Simulation summary

r2SCAN meta-GGA gives Ag$_{2}$Ga$_{2}$SeS$_{3}$ (C2, #5) a wavenumber of the most intense Raman band of 229 cm^-1, an area fraction of the most intense Raman line in per cent of 29, a scattering efficiency of the most intense Raman band of 1400 ×10⁻⁹ per cm per sr, a total Raman scattering efficiency of 4900 ×10⁻⁹ per cm per sr and a Tr(ε$_{∞}$)/3 of 6.58.

r2SCAN meta-GGA predicts that Cu$_{2}$ZnSiTe$_{2}$S$_{2}$ (C2, #5) has a wavenumber of the most intense Raman band of 247 cm^-1, an area fraction of the most intense Raman line in per cent of 31, a scattering efficiency of the most intense Raman band of 5100 ×10⁻⁹ per cm per sr, a total Raman scattering efficiency of 17000 ×10⁻⁹ per cm per sr and a Tr(ε$_{∞}$)/3 of 8.79.

r2SCAN meta-GGA predicts that Ag$_{2}$CuPS$_{4}$ (I-4, #82) has a wavenumber of the most intense Raman band of 388 cm^-1, an area fraction of the most intense Raman line in per cent of 47, a scattering efficiency of the most intense Raman band of 7800 ×10⁻⁹ per cm per sr, a total Raman scattering efficiency of 16000 ×10⁻⁹ per cm per sr and a Tr(ε$_{∞}$)/3 of 7.34.

r2SCAN+rVV10 and r2SCAN predicts that tin(II) oxide (Pca2$_{1}$, #29) has a wavenumber of the most intense Raman band of 218 cm^-1, an area fraction of the most intense Raman line in per cent of 50, a scattering efficiency of the most intense Raman band of 1900 ×10⁻⁹ per cm per sr, a total Raman scattering efficiency of 3800 ×10⁻⁹ per cm per sr and a Tr(ε$_{∞}$)/3 of 6.18.

r2SCAN meta-GGA gives LiPd (P-6m2, #187) a wavenumber of the most intense Raman band of 189 cm^-1.

r2SCAN+rVV10 and r2SCAN predicts that HgZn$_{2}$Te$_{3}$ (Cc, #9) has a wavenumber of the most intense Raman band of 127 cm^-1, an area fraction of the most intense Raman line in per cent of 23, a scattering efficiency of the most intense Raman band of 580 ×10⁻⁹ per cm per sr, a total Raman scattering efficiency of 2500 ×10⁻⁹ per cm per sr and a Tr(ε$_{∞}$)/3 of 9.30.

r2SCAN meta-GGA gives Bi4Ti3O12 (Pc) a wavenumber of the most intense Raman band of 278 cm^-1, an area fraction of the most intense Raman line in per cent of 5, a scattering efficiency of the most intense Raman band of 260 ×10⁻⁹ per cm per sr, a total Raman scattering efficiency of 4900 ×10⁻⁹ per cm per sr and a Tr(ε$_{∞}$)/3 of 6.24.

r2SCAN+rVV10 and r2SCAN predicts that ZnIn$_{2}$TeS$_{3}$ (P1, #1) has a wavenumber of the most intense Raman band of 163 cm^-1, an area fraction of the most intense Raman line in per cent of 22, a scattering efficiency of the most intense Raman band of 1900 ×10⁻⁹ per cm per sr, a total Raman scattering efficiency of 8600 ×10⁻⁹ per cm per sr and a Tr(ε$_{∞}$)/3 of 6.42.

r2SCAN meta-GGA gives Be$_{2}$SnGeAs$_{4}$ (I-4, #82) a wavenumber of the most intense Raman band of 197 cm^-1, an area fraction of the most intense Raman line in per cent of 23, a scattering efficiency of the most intense Raman band of 8300 ×10⁻⁹ per cm per sr, a total Raman scattering efficiency of 35000 ×10⁻⁹ per cm per sr and a Tr(ε$_{∞}$)/3 of 11.37.

r2SCAN meta-GGA predicts that Mg$_{4}$V$_{2}$O$_{9}$ (P-3c1, #165) has a wavenumber of the most intense Raman band of 808 cm^-1, an area fraction of the most intense Raman line in per cent of 27, a scattering efficiency of the most intense Raman band of 630 ×10⁻⁹ per cm per sr, a total Raman scattering efficiency of 2400 ×10⁻⁹ per cm per sr and a Tr(ε$_{∞}$)/3 of 4.56.

r2SCAN meta-GGA gives beta-zinc pyrovanadate a wavenumber of the most intense Raman band of 893 cm^-1, an area fraction of the most intense Raman line in per cent of 41, a scattering efficiency of the most intense Raman band of 1600 ×10⁻⁹ per cm per sr, a total Raman scattering efficiency of 3900 ×10⁻⁹ per cm per sr and a Tr(ε$_{∞}$)/3 of 4.85.

r2SCAN meta-GGA predicts that NaSm$_{3}$SiS$_{7}$ (P6$_{3}$, #173) has a wavenumber of the most intense Raman band of 396 cm^-1, an area fraction of the most intense Raman line in per cent of 26, a scattering efficiency of the most intense Raman band of 330 ×10⁻⁹ per cm per sr, a total Raman scattering efficiency of 1300 ×10⁻⁹ per cm per sr and a Tr(ε$_{∞}$)/3 of 6.30.